r2SCAN gives a Ga atom (bonded to 5 O; 3.63 Å from the defect) at interstitial H (charge +1; as a hydroxyl; nearest metals Ga at 2.3 Å, Ga at 2.4 Å, Ga at 2.7 Å, Ga at 2.7 Å and Ga at 3.0 Å) in amorphous-phase Ga$_2$O$_3$ (remark: such values missed their lab check; a learned potential made the glass) a ⁷¹Ga quadrupole coupling C_Q (eQV_zz/h) of -12.5 MHz and a η (EFG) of 0.27.
HSE06 on r²SCAN geometries gives a Ga atom (bonded to 4 O; 3.59 Å from the defect) at interstitial H (charge -1; as H on metal; nearest metals Ga at 1.5 Å, Zn at 2.2 Å, Ga at 2.7 Å, Ga at 3.0 Å and Ga at 3.3 Å) in gallium zinc oxide (amorphous, 5 Ga per 1 Zn) (remark: such values missed their lab check; a learned potential made the glass; usually not the lowest form at this charge; includes a lasting rearrangement of the glass) a ⁷¹Ga quadrupole coupling C_Q (eQV_zz/h) of -20.6 MHz.
r²SCAN with semicore states predicts that a Ga atom (bonded to 4 O at 1.83 to 1.92 Å) in amorphous InGaZnO_x (In/Ga/Zn molar ratio 3/2/1) (undefected host, quenched structure no. 8) (remark: such values missed their lab check; a learned potential made the glass) has a ⁷¹Ga quadrupole coupling C_Q (eQV_zz/h) of 20.8 MHz.
LAK on r²SCAN geometries predicts that a Ga atom (bonded to 4 O; 3.80 Å from the defect) at interstitial H (charge -1; as a hydroxyl; nearest metals Zn at 2.3 Å, Zn at 2.4 Å, Ga at 2.6 Å, Zn at 2.9 Å and Ga at 2.9 Å) in gallium zinc oxide (amorphous, 1 Ga per 1 Zn) (remark: such values missed their lab check; a learned potential made the glass; metals trap two of the electrons; includes a lasting rearrangement of the glass) has a ⁷¹Ga quadrupole coupling C_Q (eQV_zz/h) of 16.2 MHz.
r²SCAN with semicore states gives a Ga atom (bonded to 6 O at 1.91 to 2.29 Å) in indium gallium oxide (amorphous, 1 In per 2 Ga) (undefected host, quenched structure no. 3) (remark: such values missed their lab check; a learned potential made the glass) a ⁷¹Ga quadrupole coupling C_Q (eQV_zz/h) of -8.9 MHz.
r²SCAN with semicore states gives a Ga atom (bonded to 5 O at 1.88 to 2.05 Å) in indium gallium oxide (amorphous, 1 In per 5 Ga) (undefected host, quenched structure no. 3) (remark: such values missed their lab check; a learned potential made the glass; the sign means little, as η is near 1) a ⁷¹Ga quadrupole coupling C_Q (eQV_zz/h) of 23.9 MHz.
r2SCAN gives a Ga atom (with a share of the trapped electrons; neighbours O at 1.88, 1.94 and 1.96 Å; nearest metal Ga at 2.59 Å; 1.41 Å from the defect) at an O vacancy (charge 0; the missing O was bonded to 3 Ga and 1 Zn; nearest metals Ga at 1.4 Å, Ga at 1.8 Å, Ga at 2.4 Å, Zn at 2.5 Å and Ga at 3.7 Å) in amorphous InGaZnO_x (In/Ga/Zn molar ratio 1/4/1) (remark: such values missed their lab check; a learned potential made the glass) a ⁷¹Ga quadrupole coupling C_Q (eQV_zz/h) of 23.9 MHz and a η (EFG) of 0.68.
LAK on r²SCAN geometries gives a Ga atom (bonded to 4 O; 3.86 Å from the defect) at interstitial H (charge -1; as a hydroxyl; nearest metals Zn at 2.3 Å, Ga at 2.4 Å, Ga at 2.5 Å, Zn at 2.6 Å and Ga at 3.3 Å) in gallium zinc oxide (amorphous, 2 Ga per 1 Zn) (remark: such values missed their lab check; a learned potential made the glass; it may ionize in a larger cell; metals trap two of the electrons) a ⁷¹Ga quadrupole coupling C_Q (eQV_zz/h) of 27.1 MHz.
LAK on r²SCAN geometries gives a Ga atom (bonded to 4 O at 1.82 to 1.92 Å) (the higher in coupling of 2 such) in amorphous In-Ga-Zn oxide (In:Ga:Zn = 1:2:1) (defect-free, quenched sample 6) (remark: such values missed their lab check; a learned potential made the glass) a ⁷¹Ga quadrupole coupling C_Q (eQV_zz/h) of 24.7 MHz.
LAK on r²SCAN geometries predicts that a Ga atom (bonded to 5 O; 2.51 Å from the defect) at an O vacancy holding two H (charge +2; as one H on metal and a hydroxyl; the missing O was bonded to 2 In and 2 Ga; nearest metals Ga at 1.9 Å, Ga at 2.4 Å, In at 2.5 Å, In at 3.0 Å and In at 3.4 Å) in amorphous In-Ga-Zn oxide (In:Ga:Zn = 2:3:1) (remark: such values missed their lab check; a learned potential made the glass) has a ⁷¹Ga quadrupole coupling C_Q (eQV_zz/h) of 20.4 MHz.
LAK on r²SCAN geometries predicts that a Ga atom (bonded to 4 O at 1.84 to 1.89 Å) in indium gallium oxide (amorphous, 2 In per 1 Ga) (undefected host, quenched structure no. 3) (remark: such values missed their lab check; a learned potential made the glass) has a ⁷¹Ga quadrupole coupling C_Q (eQV_zz/h) of -10.1 MHz.
LAK on r²SCAN geometries gives a Ga atom (bonded to 4 O; to 5 O without the defect; 2.46 Å from the defect) at an O vacancy holding one H (charge -1; as H on metal; the missing O was bonded to 2 Ga and 2 Zn; nearest metals Ga at 1.6 Å, Zn at 1.7 Å, Zn at 2.0 Å, Ga at 2.5 Å and Zn at 3.4 Å) in InGaZnO$_4$ (amorphous, quench rate = 3 K/ps) (remark: such values missed their lab check; a learned potential made the glass; it may ionize in a larger cell; metals trap two of the electrons, and in HSE06 such forms are almost never as stable as charge +1) a ⁷¹Ga quadrupole coupling C_Q (eQV_zz/h) of 18.0 MHz.
LAK on r²SCAN geometries predicts that a Ga atom (bonded to 5 O at 1.85 to 2.09 Å) in indium gallium oxide (amorphous, 1 In per 1 Ga) (undefected host, quenched structure no. 6) (remark: such values missed their lab check; a learned potential made the glass) has a ⁷¹Ga quadrupole coupling C_Q (eQV_zz/h) of -16.8 MHz.
r2SCAN predicts that a Ga atom (bonded to 4 O; 3.75 Å from the defect) at an O vacancy with one H 3.1 Å away (charge -1; as H on metal; the missing O was bonded to 2 Ga and 1 Zn; the metals nearest to the vacant site are In at 1.8 Å, Zn at 2.1 Å, Ga at 2.7 Å, In at 3.0 Å and Ga at 3.1 Å) in amorphous InGaZnO_x (In/Ga/Zn molar ratio 1/1/2) (remark: such values missed their lab check; a learned potential made the glass; it may ionize in a larger cell; metals trap two of the electrons, and in HSE06 such forms are almost never as stable as charge +1; the sign means little, as η is near 1) has a ⁷¹Ga quadrupole coupling C_Q (eQV_zz/h) of 16.8 MHz and a η (EFG) of 0.92.
r2SCAN gives a Ga atom (bonded to 4 O; 2.69 Å from the defect) at an O vacancy holding one H (charge -1; as H on metal; the missing O was bonded to 1 In, 1 Ga and 1 Zn; nearest metals Ga at 1.5 Å, Zn at 1.9 Å, In at 2.0 Å, Zn at 3.4 Å and Zn at 3.7 Å) in amorphous InGaZnO_x (In/Ga/Zn molar ratio 2/1/2) (remark: such values missed their lab check; a learned potential made the glass; it may ionize in a larger cell; metals trap two of the electrons, and in HSE06 such forms are almost never as stable as charge +1) a ⁷¹Ga quadrupole coupling C_Q (eQV_zz/h) of 11.0 MHz and a η (EFG) of 0.64.
r2SCAN predicts that a Ga atom (neighbours O at 1.82, 1.82, 1.83 and 1.84 Å; nearest metal Ga at 2.81 Å; 2.44 Å from the defect) at interstitial H (charge +1; as a hydroxyl; nearest metals Ga at 2.4 Å, Zn at 2.6 Å, Ga at 2.7 Å, Ga at 2.9 Å and Zn at 3.0 Å) in amorphous In-Ga-Zn oxide (In:Ga:Zn = 1:3:2) (remark: such values missed their lab check; a learned potential made the glass) has a ⁷¹Ga quadrupole coupling C_Q (eQV_zz/h) of -12.0 MHz and a η (EFG) of 0.35.
HSE06 on r²SCAN geometries gives a Ga atom (bonded to 4 O; 3.67 Å from the defect) at interstitial H (charge -1; as H on metal; nearest metals Zn at 1.6 Å, In at 2.0 Å, In at 2.7 Å, Ga at 3.1 Å and In at 3.4 Å) in amorphous In-Ga-Zn oxide (In:Ga:Zn = 3:1:1) (remark: such values missed their lab check; a learned potential made the glass; usually not the lowest form at this charge) a ⁷¹Ga quadrupole coupling C_Q (eQV_zz/h) of -12.1 MHz.